DFT results

r2SCAN+D3(BJ) gives neutral V_O (next to 1 H) in Li3HTeO4 (P21/m, no. 11) (36-atom cell, from the pure elements) a defect formation energy of 4.23 eV.
PBEsol predicts that a neutral S-on-Pb antisite (next to 4 S and 2 Se) in Pb4S3Se (Cmmm) (32-atom cell, from the pure elements) has a defect formation energy of 2.57 eV.
PBEsol gives neutral Al_i in intermetallic Y3IrNi2Al3 (P31m, no. 157) (27-atom cell, from the pure elements) (remark: doubtful: a label or description may not fit the structure that was computed) a defect formation energy of 0.97 eV.
PBEsol predicts that neutral V_Cu (next to 8 Cu and 2 Si) in CaCu11Si (calcium copper silicide) (P-1, no. 2) (26-atom cell, from the pure elements) has a defect formation energy of 1.07 eV.